{"compound": "LiAlCl4 (lithium aluminum chloride)", "space_group": "I-4", "system": "gap: HSE06, wavelength: 589, thickness: 500", "method": "r2SCAN+rVV10 with independent particles and HSE06's gap", "ε∞ (IPA)": 2.63}
{"compound": "K3Ag3P2 (potassium silver phosphide)", "space_group": "R-3m", "method": "r2SCAN", "electronic part of the relative permittivity at the r²SCAN level": 6.83}
{"compound": "KMnTe2 (potassium manganese telluride)", "space_group": "I-4m2", "method": "r2SCAN", "ΔEf [eV atom⁻¹]": -0.74}
{"compound": "CuScO2", "space_group": "P2/c", "method": "r2SCAN", "optical permittivity ε_opt": 5.40, "lowest zone-centre optical mode frequency [1/cm]": 79, "top of the phonon spectrum at Γ with the LO–TO correction applied [1/cm]": 690}
{"compound": "TiRuP2", "space_group": "P-6m2", "method": "r2SCAN", "average volume per atom [A^3/atom]": 14.7}
{"compound": "PdTh2Te6 (palladium thorium telluride)", "space_group": "Pm", "method": "r2SCAN+rVV10", "average volume per atom [A^3/atom]": 31.6}
{"compound": "NdPt2O4", "space_group": "I41/a", "method": "r2SCAN+rVV10", "ΔEf [eV atom⁻¹]": -1.81}
{"compound": "Rb-Sr-Bi compound RbSrBi", "space_group": "Pnma", "method": "r2SCAN+rVV10", "average volume per atom [A^3/atom]": 43.2}
{"compound": "CrAlMgO4 spinel", "space_group": "Imma", "method": "r2SCAN+U, averaged at 300 K", "average hole effective mass [mₑ]": 3.45}
{"compound": "BiRb2Cl3F2", "space_group": "P21/m", "method": "HSE06", "computed band gap [eV]": 5.07}
{"compound": "r-BN", "space_group": "R3m", "method": "r2SCAN+D4", "frequency of the lowest-lying optical mode [1/cm]": 770, "top of the phonon spectrum at Γ with the LO–TO correction applied [1/cm]": 1624, "summed width of the hyperbolic frequency windows [1/cm]": 310}
{"compound": "Li6NiZn2Si3 (lithium nickel zinc silicide)", "space_group": "Imm2", "method": "r2SCAN", "width of the transparency window above the lowest plasmon [eV]": 0.00, "width of the photon-energy range with indefinite permittivity [eV]": 0.00, "C*ab": 23, "CIE L*": 60, "a* (CIE 1976 L*a*b*)": -6, "b* value": -22}
{"compound": "CdClF", "space_group": "P4/nmm", "method": "HSE06", "computed band gap [eV]": 3.88}
{"compound": "Sc-Ta-Rh compound ScTaRh2", "space_group": "Fm-3m", "method": "r2SCAN", "ΔEf [eV atom⁻¹]": -0.65}
{"compound": "NaSbSe2", "space_group": "C2/c", "measured": "NaSbSe2 (Fm-3m): band gap = 1.3 eV (298 K, approximate)", "method": "HSE06", "computed Eg^dir [eV]": 1.15}
{"compound": "Yb-Ag compound YbAg8", "space_group": "I41/amd", "method": "r2SCAN", "ρ [g/cc]": 9.90, "energy of cohesion [eV atom⁻¹]": 2.83, "D(EF) [per eV per atom]": 0.458}
{"compound": "MgLi2PH", "space_group": "P4/mbm", "method": "r2SCAN+rVV10", "average volume per atom [A^3/atom]": 12.3}
{"compound": "ThBi2", "space_group": "P4/nmm", "method": "r2SCAN+rVV10", "computed band gap [eV]": 0.00}
{"compound": "Ca-Lu-Pd compound Ca3LuPd4", "space_group": "Im-3m", "method": "r2SCAN, Reuss's bound at 300 K", "bulk modulus in the Reuss approximation at T = 300 K from the r2SCAN meta-GGA [GPa]": 67.2}
{"compound": "Ca4Ru7Sb6 (calcium ruthenium antimonide)", "space_group": "Im-3m", "method": "r2SCAN", "ΔEf [eV atom⁻¹]": -0.43}
{"compound": "Sr2HgUO6 (strontium mercury uranium oxide)", "space_group": "C2/m", "method": "r2SCAN", "ΔEf [eV atom⁻¹]": -2.72}
{"compound": "Rb2Po2O5", "space_group": "Imm2", "method": "HSE06", "computed band gap [eV]": 0.96}
{"compound": "Rb4Au3H (rubidium gold hydride)", "space_group": "Im-3m", "method": "r2SCAN+rVV10", "total magnetic moment per atom [Bohr magnetons per atom]": 0.00}
{"compound": "Ga2K2As2O7", "space_group": "P-3m1", "system": "gap: G0W0", "method": "the Bethe-Salpeter equation (on r2SCAN's bands)", "BSE-calculated electron–hole binding energy of the lowest-lying spin-singlet exciton [eV]": 1.453, "E(first bright exciton) − E(S1) [meV]": 0.000, "E(first non-dark singlet) − E(S1) [meV]": 0.000, "total oscillator strength f_tot of the first bright exciton [per nm³]": 4.40, "oscillator strength of the first bright exciton along its strongest polarization direction [per nm³]": 6.6, "energy of the lowest singlet exciton relative to the lowest triplet [meV]": 916.0}
{"compound": "Li2VO3 (lithium vanadium oxide)", "space_group": "C2/m", "method": "r2SCAN+U", "ρ [g/cc]": 3.64}
{"compound": "Cd2Ti3O8 (cadmium titanium oxide)", "space_group": "C2/m", "method": "r2SCAN", "ΔEf [eV atom⁻¹]": -2.71}
{"compound": "Lu2Ni3B6 (lutetium nickel boride)", "space_group": "Cmmm", "method": "r2SCAN", "width of the photon-energy range with indefinite permittivity [eV]": 0.00, "C*ab": 6, "CIE L*": 78, "a* (CIE 1976 L*a*b*)": 4, "b* value": 5, "smallest eigenvalue of the plasma frequency tensor [eV]": 2.79}
{"compound": "ThCr2Si2-type Pd2SrSb2", "method": "r2SCAN", "ρ [g/cc]": 7.60, "energy above the lowest-energy combination of other phases [meV/atom]": 12, "energy of cohesion [eV atom⁻¹]": 3.83, "D(EF) [per eV per atom]": 0.36}
{"compound": "Ca3N", "space_group": "P-3m1", "method": "BEEF-vdW", "ΔEf [eV atom⁻¹]": -0.54}
{"compound": "Ba2ThSnO6", "space_group": "R-3", "method": "DD-r2SCANH with spin-orbit coupling", "Eg^dir − Eg (DD-r2SCANH) [eV]": 0.71}
{"compound": "Ho2CrO6 (holmium chromium oxide)", "space_group": "C2/c", "method": "r2SCAN", "ρ [g/cc]": 7.07, "energy above the lowest-energy combination of other phases [meV/atom]": 12}
{"compound": "Zn4NaAsTe3", "space_group": "P63mc", "method": "the Wannier-Mott model (on r2SCAN's masses and permittivity)", "exciton binding energy Eb (Wannier–Mott model) [eV]": 0.014, "effective Bohr radius of the Mott-Wannier exciton [angstrom]": 61.8}